Calculated properties

We ran RPBE//r2SCAN+rVV10 on the NiAl(110) surface carrying 1.1 adsorbed fluorine atoms per nm², with no adsorbates beforehand (0.92 nm² cell) (remark: r2SCAN+rVV10 missed its lab check on level shifts) and found that its vacuum level relative to the Fermi level is 5.09 eV and its Δφ vs. the unmodified surface is 0.47 eV.
When a free-standing 0.72 nm thick (100) film of cubic copper (Cu) (Fm-3m, cubic) (4 atomic layers, with 7.8 Cl atoms/nm² adsorbed in an ordered layer on the top face) is calculated with r²SCAN (remark: this method missed its lab check on elements' work functions), the WF (avg. of top and bottom faces) is 4.91 eV.
We ran RPBE on rescaled r2SCAN geometries on a free-standing 1.18 nm thick (001) film of tetragonal niobium arsenide (NbAs) (I4_1md, tetragonal) (8 atomic layers, unlike faces with the top one Nb-terminated, with 8.3 H atoms/nm² adsorbed in an ordered layer on the top face) (remark: this method missed its lab check on elements' work functions) and found that its WF (avg. of top and bottom faces) is 4.99 eV.
When an adlayer of AlF on Ru(0001) (1.02 nm² cell) is calculated with rev-vdW-DF2 (remark: at best metastable in rev-vdW-DF2; lies above a mixture of thinner and denser layers in rev-vdW-DF2), the eΦ at an adsorbate coverage of 12.8 per nm² is 5.21 eV.
We ran rev-vdW-DF2 on a layer of Mo(ads) on Si-terminated hex-MoSi2(10-11) (1.07 nm² cell) and found that its eΦ at an adsorbate coverage of 0.9 per nm² is 4.65 eV and its average Bader charge per adsorbate at a coverage of 0.9 nm⁻² is 0.11 e.
When a free-standing 0.73 nm diameter [100] nanowire of cubic cobalt (Co) (Fm-3m, cubic) (14 atoms per repeat) is calculated with r2SCAN on rescaled PBEsol geometries (remark: this method missed its lab check on elements' work functions), the workfunction ϕ is 3.86 eV.
We ran r2SCAN+rVV10 on a fully strained (unrelaxed in-plane) epitaxial Zn layer on V(110) (1 monolayer) (remark: the slab's magnetism may be an artefact) and found that its vacuum level relative to the Fermi level is 5.03 eV, its shortest distance between the first layer and substrate V atoms is 2.65 Å, its average Bader charge of the first-layer atoms is -0.22 e and its unsigned Hirshfeld spin moment per atom in the outermost layer is 0.02 Bohr magnetons.
When Sb adatom on a free-standing 1H-NbS2 monolayer containing a single top-layer S vacancy (where it lands from above, in a periodic sheet of 47 atoms) is calculated with rev-vdW-DF2, the E_vac − E_F on the atom's side is 5.84 eV.
When pseudomorphic Hf on bare TiC(100) (3 monolayers) is calculated with r2SCAN+rVV10, the vacuum level relative to the Fermi level is 4.29 eV, the shortest distance between the first layer and substrate C atoms is 2.27 Å, the average Bader charge of the first-layer atoms is 0.30 e, the unsigned Hirshfeld spin moment per atom in the outermost layer is 0.56 Bohr magnetons and the surface d-band center vs. E_F, top layer is 1.78 eV.
When a free-standing 1.7 nm thick (001) film of orthorhombic titanium disilicide (TiSi2) (Fddd, orthorhombic) (with a the shortest axis and c the longest, 8 atomic layers) is calculated with RPBE on rescaled r2SCAN geometries (remark: this method missed its lab check on elements' work functions), the workfunction ϕ is 3.50 eV.
When the CH3O/ZrSi2(021) adlayer (Si-terminated substrate, axes c < a < b) (0.92 nm² cell) is calculated with rev-vdW-DF2 (remark: the surface itself rearranges), the eΦ at an adsorbate coverage of 6.6 per nm² is 2.87 eV, the average Bader charge per adsorbate at a coverage of 6.6 nm⁻² is -0.83 e, the eΦ at an adsorbate coverage of 7.6 per nm² is 2.84 eV, the average Bader charge per adsorbate at a coverage of 7.6 nm⁻² is -0.84 e, the eΦ at an adsorbate coverage of 8.7 per nm² is 2.61 eV and the average Bader charge per adsorbate at a coverage of 8.7 nm⁻² is -0.84 e.
When a free-standing 0.46 nm diameter [110] nanowire of cubic cobalt aluminide (CoAl) (Pm-3m, cubic) (6 atoms per repeat, as Al3Co3) is calculated with GGA-PBEsol (remark: this method missed its lab check on elements' work functions; partly reconstructed from the ideal cut), the workfunction ϕ is 4.13 eV.
We ran r²SCAN on a free-standing 1.16 nm thick (100) film of cubic iridium (Ir) (Fm-3m, cubic) (6 atomic layers, with 6.7 F atoms/nm² adsorbed in an ordered layer on the top face) (remark: this method missed its lab check on elements' work functions) and found that its WF (avg. of top and bottom faces) is 6.04 eV.
When an adlayer of atomic Rh on Rh(211) (1.07 nm² cell) is calculated with rev-vdW-DF2 (remark: at best metastable in rev-vdW-DF2; a forced packing, past saturation), the eΦ at an adsorbate coverage of 17.8 per nm² is 5.21 eV and the average Bader charge per adsorbate at a coverage of 17.8 nm⁻² is -0.03 e.
We ran PBEsol on rescaled r2SCAN geometries on a free-standing 1.86 nm thick (100) film of cubic gold (Au) (Fm-3m, cubic) (9 atomic layers) (remark: this method missed its lab check on elements' work functions) and found that its workfunction ϕ is 5.21 eV.
When a free-standing 0.84 nm thick (10-10) film of hexagonal molybdenum phosphide (MoP) (P-6m2, hexagonal) (6 atomic layers, unlike faces with the top one P-terminated, with 9.7 H atoms/nm² adsorbed in an ordered layer on the top face) is calculated with PBEsol on rescaled r2SCAN geometries (remark: this method missed its lab check on elements' work functions), the WF (avg. of top and bottom faces) is 4.19 eV.
When a free-standing 0.46 nm diameter [10-10] nanowire of hexagonal tantalum mononitride (TaN) (P-6m2, hexagonal) (8 atoms per repeat, as Ta4N4) is calculated with r²SCAN (remark: this method missed its lab check on elements' work functions; partly reconstructed from the ideal cut; counted from a Fermi level inside its gap), the workfunction ϕ is 3.97 eV.
When single Hf atom on free-standing graphene with a six-atom vacancy (one ring removed) whose 6 edge atoms are substituted by N (where it lands, in a periodic sheet of 66 atoms) is calculated with r2SCAN+rVV10, the E_vac − E_F on the atom's side is 4.13 eV.
We ran r2SCAN+rVV10 on single-atom Mg on a free-standing graphene monolayer with a 4-atom vacancy (central C + 3 first neighbours) (where it lands, in a periodic sheet of 68 atoms) and found that its E_vac − E_F on the atom's side is 3.94 eV.
We ran rev-vdW-DF2 on an atomic C adlayer on Si-terminated TiSi(210) (b < c < a) (0.97 nm² cell) and found that its eΦ at an adsorbate coverage of 1.0 per nm² is 4.44 eV and its average Bader charge per adsorbate at a coverage of 1.0 nm⁻² is -2.16 e.
We ran PBEsol on rescaled r2SCAN geometries on a free-standing 0.42 nm thick (110) film of cubic rhodium aluminide (RhAl) (Pm-3m, cubic) (2 atomic layers) (remark: this method missed its lab check on elements' work functions) and found that its workfunction ϕ is 4.87 eV.
We ran RPBE//r2SCAN+rVV10 on initially bare Mo(100), after adsorbing 7.6 Cl per nm² (0.79 nm² cell) (remark: r2SCAN+rVV10 missed its lab check on level shifts; r2SCAN+rVV10's magnetism here may be an artefact) and found that its vacuum level relative to the Fermi level is 5.04 eV and its Δφ vs. the unmodified surface is 1.13 eV.
When an adlayer of OH on Si-terminated NiSi2(111) (1.15 nm² cell) is calculated with rev-vdW-DF2, the eΦ at an adsorbate coverage of 0.9 per nm² is 4.69 eV, the average Bader charge per adsorbate at a coverage of 0.9 nm⁻² is -0.80 e, the eΦ at an adsorbate coverage of 3.5 per nm² is 4.78 eV, the average Bader charge per adsorbate at a coverage of 3.5 nm⁻² is -0.80 e, the eΦ at an adsorbate coverage of 5.2 per nm² is 4.68 eV and the average Bader charge per adsorbate at a coverage of 5.2 nm⁻² is -0.80 e.
When an adlayer of tmeda on Ni(111) (0.85 nm² cell, tmeda: tetramethylethylenediamine) is calculated with rev-vdW-DF2, the eΦ at an adsorbate coverage of 1.2 per nm² is 3.28 eV, the average Bader charge per adsorbate at a coverage of 1.2 nm⁻² is 0.08 e, the eΦ at an adsorbate coverage of 2.4 per nm² is 3.18 eV and the average Bader charge per adsorbate at a coverage of 2.4 nm⁻² is 0.01 e.
When a CH2CHCH2 adlayer on the Si-terminated PtSi(011) surface (axes b < a < c) (1.58 nm² cell) is calculated with rev-vdW-DF2 (remark: the surface itself rearranges; a forced packing, past saturation), the eΦ at an adsorbate coverage of 8.2 per nm² is 4.03 eV, the average Bader charge per adsorbate at a coverage of 8.2 nm⁻² is -0.51 e, the eΦ at an adsorbate coverage of 8.9 per nm² is 3.86 eV and the average Bader charge per adsorbate at a coverage of 8.9 nm⁻² is -0.49 e.
When a free-standing 0.78 nm diameter [110] nanowire of cubic elemental silver (Ag) (Fm-3m, cubic) (8 atoms per repeat) is calculated with PBEsol on rescaled r2SCAN geometries (remark: this method missed its lab check on elements' work functions), the workfunction ϕ is 4.46 eV.
When In adatom on free-standing N-doped monovacancy graphene, with the 3 atoms around the C vacancy replaced by N (where it lands, in a periodic sheet of 71 atoms) is calculated with r2SCAN+rVV10, the E_vac − E_F on the atom's side is 4.42 eV.
We ran rev-vdW-DF2 on atomic Si adsorbed on Ni-terminated δ-Ni2Si(100) (axes b < a < c) (1.05 nm² cell) (remark: the surface itself rearranges; at best metastable in rev-vdW-DF2) and found that its eΦ at an adsorbate coverage of 21.0 per nm² is 4.31 eV and its average Bader charge per adsorbate at a coverage of 21.0 nm⁻² is 0.11 e.
When a fully strained (unrelaxed in-plane) epitaxial Ti layer on Rh(100) (1 monolayer) is calculated with r2SCAN+rVV10, the vacuum level relative to the Fermi level is 3.89 eV, the shortest distance between the first layer and substrate Rh atoms is 2.61 Å, the average Bader charge of the first-layer atoms is 0.78 e, the unsigned Hirshfeld spin moment per atom in the outermost layer is 1.53 Bohr magnetons and the surface d-band center vs. E_F, top layer is 0.98 eV.
We ran rev-vdW-DF2 on one Sc atom on a perfect, vacancy-free 1H-NbS2 ML sheet (freestanding) (where it lands, in a periodic sheet of 48 atoms) and found that its E_vac − E_F on the atom's side is 5.06 eV.
When CN/TaSi2(10-12) adlayer system with Si termination (1.53 nm² cell) is calculated with rev-vdW-DF2 (remark: the surface itself rearranges; lies above a mixture of thinner and denser layers in rev-vdW-DF2), the eΦ at an adsorbate coverage of 7.9 per nm² is 7.29 eV and the average Bader charge per adsorbate at a coverage of 7.9 nm⁻² is -1.33 e.
We ran rev-vdW-DF2 on a CH3C adlayer on the Si-terminated IrSi(011) surface (axes b < a < c) (1.57 nm² cell) (remark: the surface itself rearranges) and found that its eΦ at an adsorbate coverage of 7.6 per nm² is 3.59 eV, its average Bader charge per adsorbate at a coverage of 7.6 nm⁻² is -0.95 e, its eΦ at an adsorbate coverage of 8.9 per nm² is 3.50 eV, its average Bader charge per adsorbate at a coverage of 8.9 nm⁻² is -0.86 e, its eΦ at an adsorbate coverage of 9.5 per nm² is 3.36 eV and its average Bader charge per adsorbate at a coverage of 9.5 nm⁻² is -0.82 e.